Calculated properties

| Compound | Symmetry | Functional | CBM effective mass [m0] |
|---|---|---|---|
| Zr3TiO8 | Amm2 | LDA | 1.12 |